Calculated properties

1. Sn4As3 in R-3m, No. 166: PBE (remark: doubtful) DOS within ~0.2 eV of E_F 0.344 states/eV per atom